Simulation summary

an isolated pair of neutral Nb and Rh atoms, lowest electronic state found, relative to the separate atoms; scalar-relativistic Hartree-Fock (remark: not checked against measurements); interaction energy (0.3 Å apart): 10914.6 eV; interaction energy (0.35 Å apart): 7469.7 eV; interaction energy (0.4 Å apart): 5242.7 eV; interaction energy (0.45 Å apart): 3685.6 eV; interaction energy (0.5 Å apart): 2672.8 eV; interaction energy (0.6 Å apart): 1518.5 eV
reaction Mo((CH3)3CN)2* → Mo((CH3)3CN)* + (CH3)3CN* on Si-terminated tetragonal MoSi2(112); optB88-vdW//rev-vdW-DF2 (remark: the same calculation in rev-vdW-DF2 missed its lab check; the saddle has no imaginary mode on a rigid slab; a much lower path may exist); activation barrier from the adsorbed reactant: 1.24 eV
amorphous SiO$_2$ with 4.1 OH per 100 Å² of surface, reaction pyrrole → NC4H4* + H* (by N-H scission, opening one of the surface's Si-O bonds), A = 1.45 nm² per cell; optB88-vdW//r2SCAN+rVV10 (remark: r2SCAN+rVV10 missed its lab check on barriers; one patch of a glass that a learned potential made; the adsorbed and transition states count from slightly different forms of the surface; the slab has a lower form); activation barrier (from the adsorbed state): 2.24 eV
La,Gd-codoped polar orthorhombic (Pca2_1) ZrO$_2$ with La on 3.12% and Gd on 3.12% of the cation sites and compensating vacancies on 1.56% of the O sites, stress-free, single Zr$_{30}$LaGdO$_{63}$ special quasirandom structure, collective polarization reversal through the Pbcm intermediate with oxygen crossing the cation planes; PBEsol (remark: the same calculation in r2SCAN+rVV10 missed its lab check; real films switch at far lower fields); intrinsic coercive field from the path's steepest slope (forward): 14.7 MV/cm; intrinsic coercive field from the path's steepest slope (backward): 14.9 MV/cm
conversion of MoO(NH$_2$)Cl$_2$* and H* to MoO(NH$_2$)Cl* and HCl* on the mixed Mo–N termination of β-Mo$_2$N(001); optB88-vdW//rev-vdW-DF2 (remark: the same calculation in rev-vdW-DF2 missed its lab check; the program warned about an electronic state; only an estimate, as no saddle converged); activation barrier from the separately adsorbed reactants: 2.57 eV
gas-phase reaction PH2Ph → PH2 + Ph; ωB97M(2)//PBE0-D3(BJ) (remark: not checked against measurements; a structure keeps a stray imaginary mode); bond dissociation enthalpy at 298 K: 352.5 kJ/mol
CCCH$_2$CHCCHCH$_2$CH ring adsorbed on Ir(111); r2SCAN+rVV10//rev-vdW-DF2 (remark: the same calculation in rev-vdW-DF2 missed its lab check); formation energy (against CH4(g) and H2(g)): 7.92 eV
Ti (space group P63/mmc), interstitial Mn; optB86b-vdW on r2SCAN geometries (remark: not checked against measurements); solution energy (against bulk Mn): 1.19 eV
dissociative electron capture by Mg(OAc) to form Mg + OAc⁻ in the gas phase; PBE0-D3(BJ)//ωB97X-D3(BJ) (remark: not checked against measurements); thermochemical threshold energy at 0 K: 0.51 eV
β-Si3N4 (space group P63/m), Ge on Si's site next to interstitial H, charge -1, Cs symmetry, local vibrational mode: the highest of 2, mainly a stretch of N-H; HSE06 at r2SCAN's lattice; harmonic wavenumber: 3568 cm-1
hcp Ru (20$\bar{2}$1)[1$\bar{2}$10] symmetric tilt grain boundary containing Al, replacing ruthenium 2.4 Å from the grain-boundary plane, one solute atom for every 0.72 nm²; r2SCAN (remark: this method missed its lab check); segregation energy from a substitutional site in bulk Ru (negative if bound): -0.06 eV
EtOH adsorbed on GaN(0001), with NH2 on three in four of the top Ga atoms and NH3 on the rest, molecular adsorption, coverage 0.95 nm⁻²; rev-vdW-DF2//r2SCAN+rVV10 (remark: not checked against measurements; the slab has an unscreened polarization field); adsorption energy (negative if bound): -0.40 eV
wurtzite-structure GaN containing 8.33 at.% lithium and 8.33 at.% tantalum relative to total cations, zero stress, one Ga$_{40}$Li$_4$Ta$_4$N$_{48}$ special quasirandom structure (SQS), single-domain; PBEsol (remark: not checked against measurements); piezoelectric constant e33: 0.84 C/m²; piezoelectric constant e31: -0.46 C/m²; piezoelectric constant e15: -0.22 C/m²; piezoelectric constant e31,f of a clamped film: -0.73 C/m²
amorphous In-Ga oxide (In:Ga = 1:1), O atom (bonded to 4 In at 2.16 to 2.25 Å), defect-free, quenched sample 3; r2SCAN (remark: such values missed their lab check; a learned potential made the glass); quadrupole coupling C_Q of ¹⁷O: 3.84 MHz; field-gradient asymmetry η: 0.69
Ge:ZrO$_2$, tetragonal P42/nmc, 12.5% cation-site substitution, dopants ordered into adjacent cation planes in turn perpendicular to the polar-phase c axis, supercell of Zr$_{28}$Ge$_4$O$_{64}$, σ$_{ij}$ = 0 for all components; r2SCAN (remark: the same calculation in r2SCAN+rVV10 missed its lab check); energy relative to the antipolar Pbca phase: -124.8 meV per formula unit
W (110), bare, pentanenitrile adsorbed, A = 1.13 nm² per cell; r2SCAN+rVV10; change in the cell's dipole moment on adsorption (positive if its positive end points outward): 0.43 e Å; change in work function on adsorption: -0.69 eV; zero-point correction to the adsorption energy: -0.03 eV; harmonic entropy of adsorption (250 °C, 1 bar): -206 J/(mol K)
reaction 3 IrF6(g) + 19/2 SiH3N(CH3)2(g) → Ir3Si5(s) + 9/2 SiF4(g) + 19/2 HN(CH3)2(g) + 19/2 H2(g); ωB97M-V with measured sublimation enthalpies and rev-vdW-DF2's formation energy of the solid (remark: this method missed its lab check); reaction enthalpy at 298 K: -48.93 eV
SiCl$_2$⁻ + PH$_3$ channel of dissociative attachment to SiCl$_2$(PH$_3$) in the gas phase; B2GP-PLYP-D3(BJ)//ωB97X-D3(BJ) (remark: not checked against measurements); thermochemical threshold energy at 0 K: -0.80 eV
gas-phase reaction TeCl(NEt2) → TeCl + NEt2; a collision-limit estimate on PBE0-D3(BJ) (remark: not checked against measurements; spin-orbit coupling is treated only roughly); log10 of an upper bound on the high-pressure rate constant in s⁻¹ (200 °C): -2.0; log10 of an upper bound on the high-pressure rate constant in s⁻¹ (300 °C): 1.6; log10 of an upper bound on the high-pressure rate constant in s⁻¹ (400 °C): 4.1
interstitial Mo atom in phosphosilicate glass with P/Si ratio 1/8, charge state +2, E$_F$ at midgap, averaged over the lowest-energy site of each cell; HSE06 on r2SCAN geometries (remark: not checked against measurements; the glass is a bond-switching model); solution energy (against a free Mo atom): -1.75 eV
hydrogen-terminated 4H-SiC(0001) surface with one H bonded to each topmost Si, reaction Si-H* + RuCp2 → Si-Ru(C5H5)* + CpH (RuCp2 = bis(cyclopentadienyl)ruthenium), A = 0.98 nm² per cell; optB88-vdW//r2SCAN+rVV10 (remark: r2SCAN+rVV10 missed its lab check on barriers; a higher saddle may lie on the way; on the hexagonally stacked one of this polytype's two terraces); activation barrier (from the adsorbed state): 2.97 eV; transition-state energy (relative to the separated reactants): 2.45 eV
Si(100)-(2×1), with one F on each dimer atom, etch step (*Si)2(*SiF)Si• + Cl2(g) → (*Si)2(*SiF)SiCl + Cl(g) (the dangling bond taking Cl from Cl2), 1.18 nm² cell; r2SCAN+rVV10 (remark: this method missed its lab check on barriers; no saddle was found; semilocal DFT tends to lower or remove radicals' barriers; the barrier from the intact adsorbed state is unknown; the path was followed in a higher electronic state); activation barrier (from the start of the path): 0.00 eV
a-InZnO (In:Zn = 1:5), Zn atom (bonded to 5 O; 2.63 Å from the defect) at interstitial H (charge -1; as a hydroxyl; nearest metals Zn at 2.4 Å, Zn at 2.5 Å, Zn at 2.5 Å, Zn at 2.5 Å and Zn at 2.6 Å); r2SCAN (remark: not checked against measurements; a learned potential made the glass; it may ionize in a larger cell; metals trap two of the electrons, and in HSE06 such forms are almost never as stable as charge +1; without the cell's charged background, about 0.2 eV higher per unit of positive charge; with the core hole its sign may differ); initial-state Zn 1s binding-energy shift (relative to its element's mean in the defect-free film): -0.08 eV; initial-state Zn 1s binding-energy shift (relative to the same atom without the defect): 0.13 eV
gas-phase abstraction Pt(MeCp)(CH3)3 + Cl → Pt(MeCp)(CH2)(CH3)2 + HCl; r2SCAN-D4//ωB97X-D3(BJ) (remark: the same calculation in ωB97M-V missed its lab check on transition metals' reaction enthalpies); reaction enthalpy at 298 K: -33.4 kJ/mol